We ran hybrid DFT (HSE06) on the Mg(B)-Si(B) associate in hexagonal BN (defect charge +1, spin quantum number S = 1/2, quasi-C1 symmetry, lattice fixed at experiment) and found that its integrated spin density summed over all B sites is 0.02 electrons, its integrated spin density summed over all Mg sites is 0.00 electrons, its integrated spin density summed over all N sites is 0.97 electrons and its integrated spin density summed over all Si sites is 0.01 electrons.